Calculations on PtPd [#141] with DFT-r2SCAN yield a bare Drude plasma energy of 6.43 eV, a lowest of the three principal unscreened plasma energies of 5.94 eV, a −ε1/ε2 at 633 nm of 1.0, a solar absorptance of an opaque sample of 23 %, a visible transmittance T_vis at a film thickness of 10 nm of 19 % and a width of the energy range where the principal components of Re ε differ in sign of 0.00 eV. With DFT-r2SCAN, we obtain for Ag4SO4Te [#198] a Vzz(Te) of -13.7 ×10²¹ V/m², a quadrupole asymmetry parameter for tellurium of 0.00, a Vzz(S) of -0.85 ×10²¹ V/m², a quadrupole asymmetry parameter for sulfur of 0.00, a S NQCC (absolute value) of 1.43 MHz and a highest-frequency S NQR line of 0.714 MHz. Calculations on Ti3Bi4O12 [#12] with DFT-r2SCAN yield a C44 of 21.4 GPa, a C55 of 72.1 GPa, a C66 of 61.0 GPa, a C15 of -38.2 GPa, a C25 of -31.8 GPa and a C35 of -38.1 GPa. With r2SCAN+U, we obtain for Np2CdK3O9 [#156] a theoretical Eg of 1.2 eV. With r2SCAN+rVV10, we obtain for PtP2S6 [#146] a me* (∥ ab) of 1.1 m_e and an electron effective mass along the c axis of 5.4 m_e. Calculations on PuHgKS3 [#63] with DFT-HSE06 yield a theoretical Eg of 1.9 eV. With DFT-r2SCAN, we obtain for Sn2Ti2K2O7 [#164] an average QTAIM charge of K of 0.87 e, an average QTAIM charge of Ti of 2.23 e, an average QTAIM charge of Sn of 1.33 e and an average QTAIM charge of O of -1.27 e. With DFT-r2SCAN, we obtain for W2VTa [#216] (remark: metallic, and in good metals electrons carry most of the heat) a Pugh's ratio B/G of 3.71, a longitudinal wave velocity of 4.68 km/s, a shear-wave speed cs of 2.09 km/s, a Debye-averaged speed of sound of 2.35 km/s, a Debye temperature (ΘD) of 280 K and a minimum lattice thermal conductivity of 0.79 W/m·K. With DFT-r2SCAN, we obtain for Zn2Ti8C3N3 [#164] a shear modulus G of 126 GPa, an elastic modulus of 308 GPa, a Poisson's ratio (μ) of 0.22, a calculated density of 5.30 g/cm^3, a bulk modulus −V(∂P/∂V) of 184 GPa and a universal anisotropic index of 0.16. With DFT-r2SCAN, we obtain for Pd17La7P12 [#12] a La-5d N(EF) per eV per La atom of 0.49, a La-4f N(EF) per eV per La atom of 0.073, a Pd-4d N(EF) per eV per Pd atom of 0.37 and a P-3p N(EF) per eV per P atom of 0.44. With DFT-r2SCAN, we obtain for AgBaB3S6 [#9] a me*[010] of 1.8 m_e, an effective mass of electrons at an angle of 5° to the normal of the (100) plane of 2.3 m_e and a me* at 5° from c of 6.3 m_e. Calculations on TiPtCu [Cmcm] with DFT-r2SCAN yield a plasma energy ħω_p of 4.01 eV, a Fermi velocity vF (rms) of 3.77 ×10⁵ m/s, a resistivity–mean free path product (ρλ) of 12.7 ×10⁻¹⁶ Ω m², a minimum plasma frequency of 2.47 eV, a plasma frequency along the direction where it is highest of 5.31 eV and a ρ0λ along the best axis of 7.59 ×10⁻¹⁶ Ω m². With r2SCAN shifted to the HSE06 gap, we obtain for HfPbGe2O7 [#5] a direct absorption edge (α = 1 μm⁻¹) of 4.86 eV, a theoretical excess of the optical onset over the energy gap of 0.05 eV, a direct absorption edge (α = 10 μm⁻¹) of 5.29 eV, a direct absorption coefficient at 589 nm of 0.00 per μm and an ideal solar cell efficiency η (thickness L = 0.5 μm, direct absorption) of 0.0 %. Calculations on C19H16FN3O [#2] with r2SCAN+rVV10 yield a Bader volume averaged over C sites of 10.2 Å3, a Bader volume averaged over H sites of 6.3 Å3, a Bader volume averaged over O sites of 18.0 Å3, a Bader volume averaged over N sites of 12.6 Å3 and a Bader volume averaged over F sites of 14.8 Å3. With DFT-r2SCAN, we obtain for Ru6TaY5 [#71] a real dielectric function ε1(633 nm) of 1.8 and an ε2 at 633 nm of 16. Calculations on HfSr2GeO6 [#123] with r2SCAN shifted to the HSE06 gap yield a direct absorption edge (α = 1 μm⁻¹) of 4.77 eV, a theoretical excess of the optical onset over the energy gap of 0.80 eV, a direct absorption edge (α = 10 μm⁻¹) of 5.77 eV, a direct absorption coefficient at 589 nm of 0.00 per μm and an ideal solar cell efficiency η (thickness L = 0.5 μm, direct absorption) of 0.0 %. Calculations on Nb4Ta4Mn4MgO24 [#3] with r2SCAN+U yield a modulus of the Mn atomic spin moment with SO coupling of 4.20 μB. With r2SCAN+rVV10, we obtain for HfLaSb [#139] a plasma energy ħω_p of 2.62 eV, a Fermi velocity vF (rms) of 3.16 ×10⁵ m/s, a resistivity–mean free path product (ρλ) of 25.1 ×10⁻¹⁶ Ω m², a minimum plasma frequency of 1.32 eV, a plasma frequency along the direction where it is highest of 3.07 eV and a ρ0λ along the best axis of 18.7 ×10⁻¹⁶ Ω m². With r2SCAN+rVV10, we obtain for ordered Hg0.5Cd0.5S [#115] a C11 of 88.0 GPa, a C12 of 42.5 GPa, a C13 of 57.3 GPa, a C33 of 71.7 GPa, a C44 of 21.7 GPa and a C66 of 7.7 GPa. Calculations on MnFeTiP3O12 [#161] with r2SCAN+U yield a mh (∥ ab) of 10 m_e and an effective hole mass along the crystallographic c axis of 2.3 m_e. With r2SCAN+rVV10, we obtain for ReKOBr4 [#12] a Re-5d N(EF) per eV per Re atom of 0.28, an O-2p N(EF) per eV per O atom of 0.14 and a Br-4p N(EF) per eV per Br atom of 0.014. With DFT-r2SCAN, we obtain for Zn2AgIr [#123] a total DOS at the Fermi energy calculated with SOC of 0.28 per eV per atom. With DFT-r2SCAN, we obtain for Fe3Ni3Pd2 [Pmmm] a magnetic moment on the palladium atom of 0.34 μB. Calculations on CaNiSn3 [Cmmm] with DFT-r2SCAN yield a bare Drude plasma energy of 4.11 eV, a lowest of the three principal unscreened plasma energies of 2.36 eV, a lowest volume plasmon energy Ep of 13.57 eV, a solar absorptance of an opaque sample of 45 %, a visible transmittance T_vis at a film thickness of 10 nm of 23 % and a width of the energy range where the principal components of Re ε differ in sign of 0.00 eV.